CsTlAg2Cl4 (I222, #23) by r2SCAN+rVV10 -> electron DOS effective mass 1.3 m_0, effective density of states in the conduction band at 300 K 3.7e+19 cm⁻³, energy distance from the lowest conduction band to the next 1.30 eV, mh 0.79 m_0, hole DOS effective mass 0.90 m_0, Nv at 300 K 2.1e+19 cm⁻³
KTl3In2Cl6 (C2/m, #12) by r2SCAN+rVV10 -> electron DOS effective mass 0.79 m_0, effective density of states in the conduction band at 300 K 1.8e+19 cm⁻³, energy distance from the lowest conduction band to the next 0.86 eV, mh 0.75 m_0, hole DOS effective mass 1.6 m_0, Nv at 300 K 5.1e+19 cm⁻³
Mn3(PO4)2 (P-1) by r2SCAN+U -> electron DOS effective mass 0.55 m_0, effective density of states in the conduction band at 300 K 1e+19 cm⁻³, ΔE to next CB (same spin) 0.65 eV, mh 22 m_0, hole DOS effective mass 13 m_0, Nv at 300 K 1.1e+21 cm⁻³
Cs2YScSe4 (P-3m1) by r2SCAN+rVV10 -> electron DOS effective mass 1.6 m_0, effective density of states in the conduction band at 300 K 5e+19 cm⁻³, energy distance from the lowest conduction band to the next 0.25 eV, mh 0.87 m_0, hole DOS effective mass 2.6 m_0, Nv at 300 K 1e+20 cm⁻³
C2H7N11 (P-1) by r2SCAN+rVV10 -> electron DOS effective mass 18 m_0, effective density of states in the conduction band at 300 K 2e+21 cm⁻³, energy distance from the lowest conduction band to the next 0.15 eV, hole DOS effective mass 13 m_0, Nv at 300 K 1.2e+21 cm⁻³, energy spacing of the two uppermost valence bands 0.09 eV
BiSc2NpO8 (Cmmm) by r²SCAN -> electron DOS effective mass 4.3 m_0, effective density of states in the conduction band at 300 K 2.2e+20 cm⁻³, ΔE to next CB (same spin) 1.10 eV, mh 0.53 m_0, hole DOS effective mass 4.3 m_0, Nv at 300 K 2.2e+20 cm⁻³
CsUO3F (P21/m) by r²SCAN -> electron DOS effective mass 26 m_0, effective density of states in the conduction band at 300 K 3.3e+21 cm⁻³, energy distance from the lowest conduction band to the next 0.00 eV, mh 6.4 m_0, hole DOS effective mass 7.0 m_0, Nv at 300 K 4.7e+20 cm⁻³
K2ReF6 (potassium hexafluororhenate(IV)) (P-3m1, #164) by r²SCAN -> electron DOS effective mass 21 m_0, effective density of states in the conduction band at 300 K 2.3e+21 cm⁻³, ΔE to next CB (same spin) 0.00 eV, mh 20 m_0, hole DOS effective mass 22 m_0, Nv at 300 K 2.6e+21 cm⁻³
RbOsTeO6 (P312, #149) by r²SCAN -> electron DOS effective mass 3.0 m_0, effective density of states in the conduction band at 300 K 1.3e+20 cm⁻³, ΔE to next CB (same spin) 0.58 eV, mh 4.7 m_0, hole DOS effective mass 6.6 m_0, Nv at 300 K 4.3e+20 cm⁻³
Cs2TlCeF6 (Fm-3m, #225) by r2SCAN+U -> electron DOS effective mass 9.5 m_0, effective density of states in the conduction band at 300 K 7.3e+20 cm⁻³, ΔE to next CB (same spin) 0.00 eV, energy of the opposite-spin conduction band minimum above the CBM 0.17 eV, hole DOS effective mass 29 m_0, Nv at 300 K 4e+21 cm⁻³
TlFeScCl6 (C2, #5) by r2SCAN+U+rVV10 -> electron DOS effective mass 7.4 m_0, effective density of states in the conduction band at 300 K 5e+20 cm⁻³, ΔE to next CB (same spin) 0.03 eV, hole DOS effective mass 19 m_0, Nv at 300 K 2.1e+21 cm⁻³, energy separation to the next valence band of the same spin 0.37 eV
FrIF4 (I4/mcm, #140) by r²SCAN -> electron DOS effective mass 0.94 m_0, effective density of states in the conduction band at 300 K 2.3e+19 cm⁻³, energy distance from the lowest conduction band to the next 0.54 eV, mh 34 m_0, hole DOS effective mass 22 m_0, Nv at 300 K 2.6e+21 cm⁻³
MgMn5Cr(PO4)6 (P1, #1) by r2SCAN+U -> electron DOS effective mass 12 m_0, effective density of states in the conduction band at 300 K 9.9e+20 cm⁻³, ΔE to next CB (same spin) 0.23 eV, energy of the opposite-spin conduction band minimum above the CBM 0.02 eV, mh 7.8 m_0, hole DOS effective mass 6.1 m_0
C10H8O4N6 (P-1, #2) by r2SCAN+rVV10 -> electron DOS effective mass 4.0 m_0, effective density of states in the conduction band at 300 K 2e+20 cm⁻³, energy distance from the lowest conduction band to the next 0.21 eV, mh 6.6 m_0, hole DOS effective mass 6.6 m_0, Nv at 300 K 4.2e+20 cm⁻³
SrIr4In2Ge4 (I-42m, #121) by r²SCAN -> electron DOS effective mass 3.0 m_0, effective density of states in the conduction band at 300 K 1.3e+20 cm⁻³, energy distance from the lowest conduction band to the next 0.00 eV, mh 0.32 m_0, hole DOS effective mass 0.52 m_0, Nv at 300 K 9.4e+18 cm⁻³
CsPtCuH6 (P312, #149) by r²SCAN -> electron DOS effective mass 1.4 m_0, effective density of states in the conduction band at 300 K 4.1e+19 cm⁻³, energy distance from the lowest conduction band to the next 2.11 eV, mh 0.88 m_0, hole DOS effective mass 1.8 m_0, Nv at 300 K 6.2e+19 cm⁻³
SrIn2NpF8 (Pmmm, #47) by r²SCAN -> electron DOS effective mass 22 m_0, effective density of states in the conduction band at 300 K 2.5e+21 cm⁻³, ΔE to next CB (same spin) 0.00 eV, energy of the opposite-spin conduction band minimum above the CBM 0.86 eV, mh 1.4 m_0, hole DOS effective mass 0.82 m_0
Na2AgYBr6 (R3, #146) by r2SCAN+rVV10 -> electron DOS effective mass 2.0 m_0, effective density of states in the conduction band at 300 K 7.2e+19 cm⁻³, energy distance from the lowest conduction band to the next 0.53 eV, mh 4.2 m_0, hole DOS effective mass 9.8 m_0, Nv at 300 K 7.7e+20 cm⁻³
SrLa2ZrO6 (R3, #146) by r²SCAN -> electron DOS effective mass 0.85 m_0, effective density of states in the conduction band at 300 K 2e+19 cm⁻³, energy distance from the lowest conduction band to the next 0.45 eV, mh 3.1 m_0, hole DOS effective mass 9.2 m_0, Nv at 300 K 7e+20 cm⁻³
LaIn2AlS6 (C2/c, #15) by r2SCAN+rVV10 -> electron DOS effective mass 1.3 m_0, effective density of states in the conduction band at 300 K 3.7e+19 cm⁻³, energy distance from the lowest conduction band to the next 0.08 eV, mh 1.5 m_0, hole DOS effective mass 2.1 m_0, Nv at 300 K 7.6e+19 cm⁻³
Ca2Cu(AsO4)2·2H2O (P21/c) by r²SCAN -> electron DOS effective mass 10 m_0, effective density of states in the conduction band at 300 K 8e+20 cm⁻³, ΔE to next CB (same spin) 0.00 eV, energy of the opposite-spin conduction band minimum above the CBM 2.04 eV, mh 16 m_0, hole DOS effective mass 9.2 m_0
YPdF6 (P-1, #2) by r²SCAN -> electron DOS effective mass 10 m_0, effective density of states in the conduction band at 300 K 8.4e+20 cm⁻³, ΔE to next CB (same spin) 0.54 eV, mh 22 m_0, hole DOS effective mass 15 m_0, Nv at 300 K 1.4e+21 cm⁻³
PbZnSiO4 (Pna21) by r²SCAN -> electron DOS effective mass 1.8 m_0, effective density of states in the conduction band at 300 K 6.1e+19 cm⁻³, energy distance from the lowest conduction band to the next 0.00 eV, mh 4.8 m_0, hole DOS effective mass 5.3 m_0, Nv at 300 K 3.1e+20 cm⁻³
LiGdTe2 (R-3m, #166) by r2SCAN+rVV10 -> electron DOS effective mass 0.77 m_0, effective density of states in the conduction band at 300 K 1.7e+19 cm⁻³, ΔE to next CB (same spin) 0.44 eV, mh 0.62 m_0, hole DOS effective mass 1.6 m_0, Nv at 300 K 5.2e+19 cm⁻³
TlAgPbF6 (P42nm, #102) by r²SCAN -> electron DOS effective mass 5.7 m_0, effective density of states in the conduction band at 300 K 3.5e+20 cm⁻³, energy distance from the lowest conduction band to the next 0.00 eV, mh 6.4 m_0, hole DOS effective mass 18 m_0, Nv at 300 K 1.9e+21 cm⁻³
NiV2Se4 (P-3m1, #164) by r2SCAN+rVV10 -> electron DOS effective mass 3.5 m_0, effective density of states in the conduction band at 300 K 1.6e+20 cm⁻³, ΔE to next CB (same spin) 0.03 eV, mh 0.53 m_0, hole DOS effective mass 1.1 m_0, Nv at 300 K 3.1e+19 cm⁻³
BiZrTaO6 (P-31c) by r²SCAN -> electron DOS effective mass 2.1 m_0, effective density of states in the conduction band at 300 K 7.8e+19 cm⁻³, energy distance from the lowest conduction band to the next 0.23 eV, mh 0.59 m_0, hole DOS effective mass 0.58 m_0, Nv at 300 K 1.1e+19 cm⁻³
Fr2PtH2 (I4/mmm) by r2SCAN+rVV10 -> electron DOS effective mass 0.90 m_0, effective density of states in the conduction band at 300 K 2.1e+19 cm⁻³, energy distance from the lowest conduction band to the next 1.76 eV, mh 1.7 m_0, hole DOS effective mass 9.8 m_0, Nv at 300 K 7.7e+20 cm⁻³
LiScPo2 (P-3m1, #164) by r2SCAN+rVV10 -> electron DOS effective mass 2.0 m_0, effective density of states in the conduction band at 300 K 7.2e+19 cm⁻³, energy distance from the lowest conduction band to the next 1.17 eV, mh 0.28 m_0, hole DOS effective mass 1.0 m_0, Nv at 300 K 2.6e+19 cm⁻³
C6H12F6N2OSi (P21, #4) by r2SCAN+rVV10 -> electron DOS effective mass 16 m_0, effective density of states in the conduction band at 300 K 1.6e+21 cm⁻³, energy distance from the lowest conduction band to the next 0.00 eV, mh 12 m_0, hole DOS effective mass 12 m_0, Nv at 300 K 1e+21 cm⁻³
SrAl2P2 (P63/mmc) by r²SCAN -> electron DOS effective mass 1.5 m_0, effective density of states in the conduction band at 300 K 4.8e+19 cm⁻³, energy distance from the lowest conduction band to the next 0.00 eV, mh 0.25 m_0, hole DOS effective mass 0.33 m_0, Nv at 300 K 4.7e+18 cm⁻³
RbMgAlCl6 (P-31c, #163) by r2SCAN+rVV10 -> electron DOS effective mass 0.51 m_0, effective density of states in the conduction band at 300 K 9.1e+18 cm⁻³, energy distance from the lowest conduction band to the next 0.44 eV, mh 6.1 m_0, hole DOS effective mass 15 m_0, Nv at 300 K 1.4e+21 cm⁻³